Calculations on a vacant Si site paired with a vacant C site in 3C-SiC (3C polytype, charge -1, spin 1/2, about Cs symmetry, nucleus: Si with 4 C at 1.88 to 1.89 Å, 4.62 Å from the atom with the most spin) with DD-PBE0 on HSE06 geometries yield a ∫(ρ↑ − ρ↓) dV over the atom's Voronoi cell of 0.005 electrons.
With GGA-PBEsol, we obtain for SrTiO3 perovskite with 2 Nb on Ti sites and 1 strontium vacancy per 8 f.u. (lowest-energy configuration found, zero stress, space group P2) (remark: not checked against measurements) a min. optical phonon freq. at Γ (39 atoms/cell, no NAC) of 46 cm-1 and a Gamma-point frequency of the top optical branch (39-atom cell, nonanalytic term omitted) of 851 cm-1.
Calculations on a free-standing 0.75 nm thick (110) film of cubic CoSi2 in Fm-3m (thickness: 4 atomic layers, top-side adsorbate: ordered F at 5 atoms/nm², temperature: 300 K, transport direction: [001]) with PBEsol on rescaled r2SCAN geometries (remark: not checked against measurements) yield a ballistic conductance divided by width (Gb/W) of 3.31 G₀/nm, a G_ballistic/A of 0.341 ×10¹⁵ S/m², a ratio of ballistic conductance per cross-sectional area to that of the bulk of 0.423, a CRTA conductivity divided by the bulk value at identical τ of 0.145 and a ballistic conductance relative to the clean film along the same crystal direction of 0.508.
Calculations on interstitial H (charge +1; 1.0 Å into the amorphous SiO2 from the interface; nearest its centre are H at 0.0 Å, O at 1.0 Å and O at 1.8 Å) in a stack of film of SiO2 on (001) Si0.75Ge0.25 fully strained to Si with PBEsol on HSE06 geometries (remark: atoms' shifts narrowly missed their lab check; one small model of the interface; the alloy is an ordered stand-in) yield an initial-state shift in the 1s binding energy of one oxygen atom caused by the defect centered 1.0 Å away of 2.40 eV, an initial-state shift in the 1s binding energy of one oxygen atom caused by the defect centered 1.8 Å away of 1.09 eV, a defect-induced Si 2p core-level binding energy shift (initial-state approximation, mean of 2 atoms at 2.4 Å from the defect centre) of 0.93 eV, a defect-induced O 1s core-level binding energy shift (initial-state approximation, mean of 2 atoms at 2.6 Å from the defect centre) of 0.68 eV, an initial-state shift in the 2p binding energy of one silicon atom caused by the defect centered 2.9 Å away of 0.63 eV and an initial-state shift in the 1s binding energy of one oxygen atom caused by the defect centered 3.0 Å away of 0.51 eV.
With rev-vdW-DF2, we obtain for the reaction SiCl2* → SiCl* + Cl* on Si-terminated hexagonal MoSi2(10-11) (remark: this method missed its lab check; the saddle has no imaginary mode on a rigid slab; the surface itself rearranges) a forward barrier Ea,fwd, referenced to the adsorbed reactant of 0.19 eV and a transition-state energy referenced to the vapor-phase reactant of -2.21 eV.
Calculations on an O atom (bonded to 1 In and 3 Zn at 1.99 to 2.37 Å) in amorphous mixed oxide of indium, gallium and zinc in the atomic proportions 1:1:4 (quenched sample no. 4, free of defects) with LAK on r2SCAN geometries (remark: such values missed their lab check; a learned potential made the glass) yield a ¹⁷O quadrupole coupling constant (C_Q) of -2.72 MHz.
Calculations on the gas-phase ion-pair formation e⁻ + ZnMe(CH2SiMe3) → ZnMe⁻ + CH2SiMe3⁺ (rearranged) + e⁻ with r2SCAN-D4//ωB97X-D3(BJ) (remark: not checked against measurements) yield a thermochemical threshold at 0 K of 8.82 eV.
Calculations on Si–N bond cleavage by HF together with H3O⁺ in the silicon nitride cluster model Si(NHSiH3)2(NH2)-NHSiH3 in aqueous solution (3 extra explicit H2O, [preassociated etchant] = 1 M, associative mechanism) with PBE0-D3(BJ)/SMD//B3LYP-D4 (remark: this method missed its lab check) yield a complexation free energy at 25 °C (reactant complex minus separated reactants) of -29.5 kJ mol⁻¹, a free energy of activation from the separated reactants to the first transition state at 25 °C (Si–F bond formation with 3 hydrogen transfers) of -0.9 kJ mol⁻¹, a free-energy difference at 25 °C (first intermediate, an adduct, minus separated reactants) of -49.0 kJ mol⁻¹, a relative free energy at 25 °C of the adduct formed as the second intermediate, with the sum of the isolated reactants set to zero of -70.2 kJ mol⁻¹, a Gibbs free energy of TS3 (Si-N bond cleavage) relative to the separated reactants at 25 °C of -37.6 kJ mol⁻¹ and a relative Gibbs energy of the post-reaction complex (25 °C, separated reactants as zero) of -96.3 kJ mol⁻¹.